Computed values

ZnInAlTe4 (I-4), Zr substituting for In, 1 in 5; r2SCAN+D3(BJ); net spin magnetisation per cell: 1 μB; max. atomic spin moment ms: 0.631 μB
Sr2SnO4 (P42/ncm), Sn-site Bi, 1 in 4; BLYP (remark: doubtful); net spin magnetisation per cell: 0.356 μB; max. atomic spin moment ms: 0.065 μB
hexagonal perovskite Ba5Nb4O15, Nb-site Sc (3-fold site), 1 in 4; PBEsol; net spin magnetisation per cell: 2 μB; max. atomic spin moment ms: 0.584 μB
LiVN2 (I-42d), neutral vanadium-on-Li antisite, 40-atom cell; HLE17; net spin magnetisation per cell: 0.003 μB; max. atomic spin moment ms: 1.752 μB
wurtzite-stannite Cu2CdSiS4, Cu-site Ta, 1 in 8; r2SCAN+rVV10; net spin magnetisation per cell: 1.926 μB; max. atomic spin moment ms: 0.758 μB
SrCaPb (Pnma), Pb-site In, 1 in 8; LDA (remark: doubtful); net spin magnetisation per cell: 0.001 μB; max. atomic spin moment ms: 0.000 μB
2H-Si, substitutional F impurity, 1 in 36; r2SCAN (remark: doubtful: the moment doesn't fit the electron count, so bands are partly filled on this k-mesh); net spin magnetisation per cell: 0.556 μB; max. atomic spin moment ms: 0.054 μB
ZrMn6AlSn5 (P-6m2), Sn-site In (site 3 of 4), 1 in 15; r2SCAN (remark: doubtful); net spin magnetisation per cell: 41.42 μB
monoclinic Na3FeF6, Fe-site Zn, 1 in 4; TM; net spin magnetisation per cell: 14 μB; max. atomic spin moment ms: 4.106 μB
Cs2Te3 (Immm), Te-site Sb (4-fold site), 1 in 21; PBEsol; net spin magnetisation per cell: 1 μB; max. atomic spin moment ms: 0.309 μB
Bi2S3O12 (C2/c), O-site P (site 3 of 6), 1 in 24; PBEsol+SOC; net spin magnetisation per cell: 1 μB; max. atomic spin moment ms: 0.386 μB; largest orbital moment magnitude on any atom: 0.007 μB
Cs2Li2HfSe4 (C222), neutral Li-on-Hf antisite, 36-atom cell; DD-RSH-CAM; net spin magnetisation per cell: 3 μB; max. atomic spin moment ms: 0.522 μB